Simulation summary

At the PBE0-D3(BJ)/SMD//B3LYP-D4 level, H2F3⁻-induced splitting of Si(CH3)3-NHSiH3 (SiCN model cluster) at its Si–N bond under aqueous conditions (3 additional explicit water molecules, 1 M etchant, direct pathway without adduct formation) (remark: this method missed its lab check) shows a free energy of the pre-reaction complex with respect to the isolated reactants at 25 °C of 19.2 kJ/mol, a transition-state free energy relative to infinitely separated reactants at 25 °C (Si–F bond forms as Si–N bond breaks, with H transfer) of 61.1 kJ/mol and a ΔG of the product complex vs. separated reactants (25 °C) of -2.0 kJ/mol. According to ωB97M-V/SMD//B3LYP-D4, the aqueous cleavage of the Si-Si bond of SiH(OSiH3)2-SiH3 (a cluster model of silicon's native oxide) by NH2O⁻ (3 further explicit waters, etchant at 1 mol/L, associative path) (remark: this method missed its lab check) has a free energy of the pre-reaction complex with respect to the isolated reactants at 25 °C of 24.8 kJ/mol, a Gibbs energy change from the separated reactants to the first intermediate (adduct) at 25 °C of -22.5 kJ/mol, a ΔG‡ of TS2 (Si–Si scission, 25 °C) measured from the separated reactants of 1.5 kJ/mol, a relative free energy of the bond-cleaved second intermediate bearing a new group on its center (25 °C, sum of isolated reactants set to zero) of -12.6 kJ/mol, a TS3 free energy referenced to the free reactants (H transfer, 25 °C) of 10.8 kJ/mol and a ΔG of the product complex vs. separated reactants (25 °C) of -127.9 kJ/mol. According to r2SCAN-D4/SMD//B3LYP-D4, aqueous-phase HF2⁻ attack cleaving the Hf–N linkage of the HfF3-NH2 cluster representing an oxidized hafnium nitride surface (3 additional explicit waters, etchant concentration 1 mol/L, via initial coordination of the entering group to the metal) (remark: this method missed its lab check; includes the metal's uptake of water; the metal may hold too few waters) has a free energy of the pre-reaction complex with respect to the isolated reactants at 25 °C of -155.3 kJ/mol, a ΔG_TS1 referenced to the separate reactants (Hf–F bond making and H transfer, T = 25 °C) of -130.6 kJ/mol, a ΔG(INT1) at 25 °C relative to separated reactants (scissile bond intact, incoming non-water ligand coordinated to the metal) of -190.0 kJ/mol, a free energy of the second transition state (formation of the Hf–F bond) relative to the isolated reactants at 25 °C of -163.6 kJ/mol, a ΔG(separated reactants → Int2) at 25 °C, with the bond still intact and a new ligand other than water on the metal of -222.8 kJ/mol and a Gibbs energy ΔG of the Hf–N bond-breaking transition state TS3 at 25 °C referenced to infinitely separated reactants of -178.2 kJ/mol. According to ωB97M-V/C-PCM//B3LYP-D4, the aqueous-phase reaction of H2O with Ge(GeH3)(OH)F-GeH3 (Ge cluster model) that breaks the Ge-Ge bond (pure water, 3 explicit water molecules added, via the associative pathway) (remark: this method missed its lab check) has a free energy of the pre-reaction complex with respect to the isolated reactants at 25 °C of 19.2 kJ/mol, a Gibbs energy change from the separated reactants to the first intermediate (adduct) at 25 °C of 75.8 kJ/mol, a ΔG‡ of TS2 (Ge–Ge scission, 25 °C) measured from the separated reactants of 144.3 kJ/mol, a relative free energy of the bond-cleaved second intermediate bearing a new group on its center (25 °C, sum of isolated reactants set to zero) of 144.5 kJ/mol and a ΔG of the product complex vs. separated reactants (25 °C) of 7.7 kJ/mol. According to LC-ωPBE-D3(BJ)/SMD//B3LYP-D4, the aqueous cleavage of the Si-C bond of SiF3-CH2SiH3 (a cluster model of SiC or SiCO) by F⁻ with NH4⁺ (3 additional explicit water molecules, 1 M preassociated etchant, associative pathway) (remark: this method missed its lab check) has a free energy of the pre-reaction complex with respect to the isolated reactants at 25 °C of 51.9 kJ/mol, a Gibbs energy of the first transition state relative to the separated reactants (Si-F forms and Si-O forms, 25 °C) of 82.0 kJ/mol, a Gibbs free energy of the intermediate (adduct) relative to the separated reactants at 25 °C of 18.9 kJ/mol, a Gibbs free energy of TS2 (Si–C bond cleavage with H transfer) relative to the separated reactants at 25 °C of 117.4 kJ/mol and a ΔG of the product complex vs. separated reactants (25 °C) of -95.1 kJ/mol. At the LC-ωPBE-D3(BJ)/SMD//B3LYP-D4 level, In-N bond breaking by HCl(aq) in InN modeled as an In(OH)F(H2O)-NHIn(OH)2(H2O) cluster (3 additional explicit water molecules, 1 M preassociated etchant, incoming ligand binds to the metal first) (remark: this method missed its lab check; includes the metal's uptake of water; the metal may hold too few waters; forms with a further bridge, which can be much lower, were left out) shows a free energy of the pre-reaction complex with respect to the isolated reactants at 25 °C of -83.1 kJ/mol, a ΔG of the intermediate vs. separated reactants (bond intact, new ligand other than H2O on the metal, 25 °C) of -101.6 kJ/mol, a relative Gibbs energy of TS2 (In-N cleavage and H transfer, 25 °C, separated reactants = 0) of -35.0 kJ/mol and a ΔG of the product complex vs. separated reactants (25 °C) of -112.9 kJ/mol. According to PBE0-D3(BJ)/SMD//B3LYP-D4, F⁻-induced Si-N bond rupture with NH4⁺ present in the Si(CH3)2(NH2)-NHSiH3 cluster model of SiCN in aqueous media (3 additional explicit water molecules, 1 M preassociated etchant, associative pathway) (remark: this method missed its lab check) has a free energy of the pre-reaction complex with respect to the isolated reactants at 25 °C of 12.7 kJ/mol, a ΔG_TS1 referenced to the separate reactants (Si–F bond making and H transfer, T = 25 °C) of 63.0 kJ/mol, a Gibbs free energy of the intermediate (adduct) relative to the separated reactants at 25 °C of 40.7 kJ/mol and a ΔG of the product complex vs. separated reactants (25 °C) of -16.6 kJ/mol. According to r2SCAN-D4/SMD//B3LYP-D4, the Si-C bond scission of SiF3-C6H5 by water in aqueous solution (cluster model of an as-made or plasma-exposed low-k film) (pure water, 3 explicit water molecules added, via the associative pathway) (remark: this method missed its lab check) has a free energy of the pre-reaction complex with respect to the isolated reactants at 25 °C of 18.8 kJ/mol, a ΔG of TS1 for Si-O bond formation at 25 °C with respect to the separate reactants of 26.5 kJ/mol, a Gibbs free energy of the intermediate (adduct) relative to the separated reactants at 25 °C of 15.0 kJ/mol, a ΔG‡ of TS2 for Si–C cleavage with 3 H transfers at 25 °C, measured from the separated reactants of 99.1 kJ/mol and a ΔG of the product complex vs. separated reactants (25 °C) of -81.5 kJ/mol.